First-principles data

Q: What does AM05 give for RhGaS (Pmn2_1) (-2% uniaxial strain parallel to [010])?
A: The energy relative to the unstrained cell is 3.364 meV/atom and the uniaxial stress, positive in tension is -3.372 GPa.

Q: What does PET-OMAD-S (machine-learned potential) give for InGaP2 (P3m1) (-0.75% uniaxial strain parallel to [1-100])?
A: The energy relative to the unstrained cell is 0.370 meV/atom and the uniaxial stress, positive in tension is -0.688 GPa.